Calculated properties

Calculations on the aqueous conversion of [Ce(C2H4O2)(OH)(H2O)7]³⁺ (capped square antiprismatic, singlet, ligand bound by 1 carboxyl O, protonated at carboxyl O) to [Ce(C2H4O2)(OH)(H2O)6]³⁺ (square antiprismatic, singlet, ligand bound by 1 carboxyl O, protonated at carboxyl O) (balanced by liquid water; ligand, in any protonation state: acetate) with PBE0-D3(BJ)/SMD//B3LYP-D4 with no outer waters (remark: not checked against measurements) yield a standard-state Gibbs free energy change (25 °C) of 2.1 kJ/mol. With transition-state theory on optB88-vdW//r2SCAN+rVV10, we obtain for the reaction [C4H3S]* + MoO2Cl2 → Cl* + [C4H3S]MoO2Cl* at a full inhibitor layer of thiophene (bound by thiophene → C4H3S* + ½ H2; 3.9 per nm²) on clean TiN(100) (1.78 nm² cell, gas at 10 Pa) (remark: not checked against measurements; its electronic state is in doubt; other bonds change too; the product can fall back, so it assumes a further step that takes 1 s; with estimated vibrations) a log10 of the net rate per site in s⁻¹ at 250 °C, ignoring competing reactions of 4.1, a log10 of the net rate per site in s⁻¹ at 400 °C, ignoring competing reactions of 0.6 and a log10 of the net rate per site in s⁻¹ at 550 °C, ignoring competing reactions of -2.0. Calculations on carbon on the silicon site paired with substitutional titanium on the silicon site in 4H-silicon carbide [P6<sub>3</sub>mc] (4H polytype, charge 0, C1 symmetry, local vibrational mode: the 2nd highest of 5 found about its light atoms, mostly of atoms other than the defect's C, in a phonon gap) with PBEsol at r2SCAN's lattice (remark: its lab check passed, but had no case like this; the defect has a further local mode, which wasn't calculated) yield a harm. freq. of 694 1/cm. Calculations on the reaction RhBr(CO)(g) + e⁻ → RhBr⁺(g) + CO(g) + 2e⁻ with ωB97M-V//ωB97X-D3(BJ) (remark: not checked against measurements) yield a minimum energy thermochemically required for the reaction at 0 K of 10.41 eV. With scalar-relativistic PBE0, we obtain for an isolated neutral Cr–Sb atom pair (lowest electronic state found, relative to the separate atoms) (remark: not checked against measurements) a pair interaction energy at an interatomic distance of 1.3 Å of 47.86 eV, a pair interaction energy at an interatomic distance of 1.4 Å of 31.55 eV, a pair interaction energy at an interatomic distance of 1.5 Å of 20.71 eV, a pair interaction energy at an interatomic distance of 1.6 Å of 13.40 eV, a pair interaction energy at an interatomic distance of 1.8 Å of 4.828 eV and a pair interaction energy at an interatomic distance of 2 Å of 0.885 eV. With r2SCAN+rVV10, we obtain for one N2 molecule on free-standing monolayer h-BN with a triangular nine-atom hole (six B and three N) whose 9 rim atoms each carry one H (at the transition state for passing through) (remark: a lower path may be missing) a pore dilation (average lateral displacement of the closest sheet atoms away from the guest species) of 0.07 Å, a largest atomic shift in the 2D host lattice of 0.29 Å, an E<sub>def</sub>(sheet) of 0.05 eV and a net magnetic moment of 0.00 μ_B. Calculations on platinum at a substitutional site paired with oxygen in an interstitial position in silicon-I (charge -1, spin 1/2, about Cs symmetry, nucleus: Si with 4 Si at 2.36 to 2.37 Å, 5.92 Å from the atom with the most spin, mean of 2 alike) with DD-PBE0 on HSE06 geometries (remark: sensitive to the k-mesh; rough, as it's sensitive to the k-mesh; the isotropic part lacks core polarization) yield an isotropic HFCC of ²⁹Si of -33.9 MHz and an anisotropic part b of the silicon-29 hyperfine interaction (where A∥ = a + 2b) of -4.11 MHz. With ωB97M-V//ωB97X-D3(BJ), we obtain for the gas-phase reaction Ru(C2H5)Cp(CO)2 + Si(OH)(OSiH3)3 → RuCp(OH)(CO)2 + Si(OSiH3)3(CH2CH3) (second reactant: a molecular model of a lone silanol; surface modeled: silica) (remark: not checked against measurements) a Δ‡H at 298 K (singlet PES, referenced to separated reactants) of 215.0 kJ/mol. With r2SCAN, we obtain for an excess Cu atom in non-crystalline As<sub>2</sub>Se<sub>3</sub> (charge 0, mean over cells' lowest sites) (remark: not checked against measurements; a learned potential made the glass; the guest binds to a flaw of the glass in some cells) an E<sub>sol</sub> vs. bulk Cu of 0.08 eV and a solution energy referenced to the isolated Cu atom of -3.82 eV. With r2SCAN+rVV10, we obtain for the reaction In-O + H2O → In-OH + H-O of one molecule with one In-O bond in InGaZnO<sub>4</sub> (amorphous) (at one 2.09 Å bond picked as typical, with the attacked In bonded to 5 O, and the leaving O to 1 Ga, 1 Zn and 1 In at angles of 102° and 137° to the bond) (remark: this method missed its lab check on reaction energies; a learned potential made the glass; other bonds change too; the search is unsure in glasses with a metal; the attacked bond doesn't fully break; the search may have missed a lower form) a reaction energy ΔE referenced to the isolated molecule and the bare glass, negative if favorable of 0.99 eV. Calculations on SiGe:Bi (F-43m, N_Bi = 2.2×10²⁰ cm⁻³, 0.926% of Si sites) (ordered alloy, periodic array of neutral dopants, at the undoped r2SCAN lattice, no spin-orbit coupling) with LAK on r2SCAN geometries (remark: the same calculation in HSE06 missed its lab check) yield a calculated doping-induced band gap change between the host-like band edges of -0.023 eV. With r2SCAN+rVV10, we obtain for the AbA-CaC-AbA polytype of 3-layer MoS<sub>2</sub> (sites lettered from the bottom, anions in capitals) a lattice parameter fixed to that of the isolated monolayer of 3.171 Å, a change in electrostatic potential from the bottom vacuum to the top vacuum of 0.0 mV and an out-of-plane 2D polarisation (positive upwards) of 0.000 pC/m. With r2SCAN+rVV10, we obtain for Ga_int inside the layer in free-standing GaSe monolayer (remark: the same atoms are lower as another defect; not checked against measurements) an E<sub>f</sub>(q = 0), referenced to bulk Ga of 2.82 eV, an energy of formation when neutral, gallium-rich environment of 2.82 eV and an energy of formation when neutral, selenium-rich environment of 4.08 eV. With rev-vdW-DF2, we obtain for the reaction Al(CH3CH(CH2)CH3)2(dmap)* → Al(CH3CH(CH2)CH3)(dmap)* + CH3CH(CH2)CH3* on Al-terminated θ-CuAl2(001) (dmap: 1-dimethylamino-2-propoxide) (remark: this method puts whole depositions too far uphill) a surface reaction energy ΔE, each adsorbate in its own cell of -0.36 eV. With CCSD(T)//PBE0-D3(BJ), we obtain for the gas-phase reaction SiI3OC(CH3)(CHC(CH3)(O)) → CH3C(O)CHCCH2 + SiI3OH (remark: not checked against measurements) a Δ<sub>r</sub>H(298 K) of 126.9 kJ/mol. Calculations on Mg<sub>2</sub>BaLi<sub>2</sub>Ge<sub>2</sub> [R-3m] (r2SCAN structure) with r2SCAN + spin-orbit coupling (remark: its Fermi surface is small, so slight doping could change this greatly) yield a Sharvin conductance per unit area through the (0001) plane of 0.0253 ×10¹⁵ S/m², a Sharvin conductance per unit area through the (10-10) plane of 0.0255 ×10¹⁵ S/m², a Sharvin conductance per unit area through the (11-20) plane of 0.0253 ×10¹⁵ S/m² and a Sharvin conductance per unit area through the (10-11) plane of 0.0253 ×10¹⁵ S/m². Calculations on gaseous MoCl5(NH3) with PBE0-D3(BJ) yield an electric dipole moment of 3.23 D, an energy of the highest occupied molecular orbital of -7.36 eV, a calculated ΔE<sub>HOMO</sub>-LUMO of 2.54 eV, a ZPE correction to the electronic energy of 121.2 kJ/mol, a S° at T = 298 K of 443 J/(mol K) and a harmonic vibrational frequency of the most intense IR band of 378 1/cm. With RPBE on rescaled rev-vdW-DF2 geometries, we obtain for bromine incorporated at one Al lattice site 2.8 Å beneath the RuAl(100) surface (Al-terminated) (remark: the same calculation in rev-vdW-DF2 missed its lab check on pure metals) a substitutional formation energy E<sub>f</sub> (μ_Br from gaseous HBr minus 1/2 H<sub>2</sub>, μ_Al from bulk solid Al) of 5.06 eV and an energy of the impurity at this site relative to the same kind of site 5.8 Å deep (negative means more stable here) of 0.00 eV. Calculations on the aqueous equilibrium [WO4]²⁻ + C6H6O2 ⇌ [WO3(C6H4O2)(H2O)]²⁻ (ligand, in any protonation state: catecholate) with PBE0-D3(BJ)/SMD//B3LYP-D4 with 12 explicit outer waters (remark: not checked against measurements, and ωB97M-V/SMD's mean absolute error on binding constants is 1.8 log units) yield a log_10 K (25 °C) of 2.9. Calculations on polar orthorhombic ZrO<sub>2</sub> (space group 29) with cation-site Co at 3.12% and compensating O vacancies on 1.56% of the O sublattice (stress-free, one quasi-random Zr31CoO63 cell, lowest unconstrained path found for polarization reversal in 32 formula units) with LDA (remark: not checked against measurements) yield a polarization switching barrier of 23.8 meV per formula unit. Calculations on tetrakis(dimethylamido)hafnium adsorbed on a full inhibitor layer of aniline (bound by aniline → C6H6N* + ½ H2; 4.3 per nm²) on clean NiAl(110) (0.92 nm² cell, gas at 10 Pa) with transition-state theory on r2SCAN+rVV10 (remark: not checked against measurements; with estimated vibrations) yield a log10 of the equilibrium fractional coverage by the intact molecule at 250 °C, ignoring reactions of -8.7. Calculations on the gas-phase dissociative electron attachment e⁻ + AlH3(SMe2) → AlH2(SMe2)⁻ + H with B2GP-PLYP-D3(BJ)//ωB97X-D3(BJ) (remark: not checked against measurements) yield a minimum energy thermochemically required for the reaction at 0 K of 3.11 eV. Calculations on the gas-phase conversion of WOCl<sub>4</sub> to WO(OOH)Cl<sub>3</sub> via protonolysis by H<sub>2</sub>O<sub>2</sub> with release of HCl with transition-state theory with Eckart tunneling on CCSD(T)//ωB97X-D3(BJ) (remark: the same calculation in ωB97M-V missed its lab check on rates; its basis overbinds saddles with such heavy atoms, so the barrier is probably too low) yield a base-10 logarithm of the limiting high-pressure rate constant k<sub>∞</sub> in cm³ molecule⁻¹ s⁻¹ at 100 °C of -17.3, a base-10 logarithm of the limiting high-pressure rate constant k<sub>∞</sub> in cm³ molecule⁻¹ s⁻¹ at 200 °C of -16.7, a base-10 logarithm of the limiting high-pressure rate constant k<sub>∞</sub> in cm³ molecule⁻¹ s⁻¹ at 300 °C of -16.2 and a base-10 logarithm of the limiting high-pressure rate constant k<sub>∞</sub> in cm³ molecule⁻¹ s⁻¹ at 400 °C of -15.8. Calculations on LiPd2Sn [Fm-3m] (averaged over orientations, single crystal with fully diffuse surfaces) with RPBE + a Boltzmann size-effect model (remark: not checked against measurements; its bulk resistivity comes from a calculation that missed its lab check; the lattice has imaginary phonons at 295 K in one or more functionals) yield a resistivity of a 5 nm wide square wire at 295 K of 27.8 uOhm cm, a resistivity of a 10 nm wide square wire at 295 K of 19.1 uOhm cm, a resistivity of a 20 nm wide square wire at 295 K of 14.6 uOhm cm and a resistivity of a 50 nm wide square wire at 295 K of 11.9 uOhm cm.